DFT results

LaNbSi3 in P63/mmc, wavelength: 633, thickness: 10 by DFT-PBEsol -> yellowness b* -3, chroma C* 3, share of sunlight that a flat surface absorbs 48 %, transmittance of daylight through a film 10 nm thick 19 %, width of the hyperbolic range of photon energy 0.00 eV, contrast of the reflectance between polarisations at 633 nm 1 points
Ag₂CuGaO₄ in P2/m by r²SCAN+U with the gap of HSE06, with independent particles -> film's extinction coefficient k at 365 nm 1.09, film's refractive index n at 365 nm 2.44
MgHfO₃ in R-3 by r²SCAN+rVV10 -> theoretical band gap 5.59 eV
CuHg₂AlTe₄ in Pmn2₁, (010)-oriented surface by r²SCAN+rVV10 -> surface energy 0.27 J/m2
ScRh₃Ge₂ in P6₃/mmc by DFT (r2SCAN) -> net moment 0.00 μB/atom
ordered MoSe₀.₅S₁.₅ in P3m1 by Boltzmann equation in r²SCAN+rVV10 -> share of the lattice thermal conductivity that is tunnelling between modes at 300 K by the Boltzmann equation in r2SCAN 0.07 %, ratio of the best direction's lattice thermal conductivity to the worst's at 300 K by the Boltzmann equation in r2SCAN 45.45, lattice thermal conductivity in its worst direction at 300 K by the Boltzmann equation in r2SCAN 1.80 W/(m K), mean width of the phonons, as a share of their frequency, at 300 K by the Boltzmann equation in r2SCAN 0.22 %, mean lattice thermal conductivity in r2SCAN with dispersion forces at 300 K 55.27 W/(m K)
Ti3SiO8 in P-43m by DFT (r2SCAN) -> shear modulus 73 GPa, Young's modulus 200 GPa
Ba₃Al₂P₄ in C2/c by DFT (r2SCAN) -> volume 28.0 Å³/atom